Simulation summary

1. Sc6FeTe2 (P-62m): r²SCAN, with a core hole mean Sc 2p3/2 binding energy with a core hole 398.37 eV, range of the Sc 2p3/2 binding energies over the sites 0.38 eV
2. Sc6Co2H (P2_1/c): r²SCAN, with a core hole mean Sc 2p3/2 binding energy with a core hole 398.42 eV, range of the Sc 2p3/2 binding energies over the sites 0.14 eV